Calculated properties

CaB4O6F2 (space group P-1) by r²SCAN → computed band gap 6.50 eV
LaPd3Se4 (space group Pm-3n) by r²SCAN → net magnetic moment μ 0.00 μB/atom
FeGaTeO6 (space group P-31c) by r2SCAN, Reuss's bound at 300 K → r2SCAN-calculated K_Reuss at 300 K 174.8 GPa
KLiF2 (space group P4/nmm) by r2SCAN+rVV10 → shear modulus μ 16 GPa, modulus of elasticity 43 GPa
(11-23) KCaPt6B2 surface (space group P6/mmm) by r2SCAN+rVV10 → surface energy per unit area 1.56 J/m²
Ba9In4H (space group I4/m) by r2SCAN+rVV10 → volume per atom 40.9 A^3/atom
(001) Cr3MnAl2 surface (space group P4mm) by r²SCAN (remark: on the Cr side of (001), next to Cr and Mn) → dissociation barrier of adsorbed N2 (r2SCAN) 0.36 eV, final-state energy for N2 dissociation onto adjacent sites (r2SCAN) -3.74 eV, transition-state energy ETS for dissociative adsorption of N2 (r²SCAN) -0.306 eV
ZnIn2SnN4 (space group I-42m), (102) surface by r²SCAN → surface energy per unit area 1.62 J/m²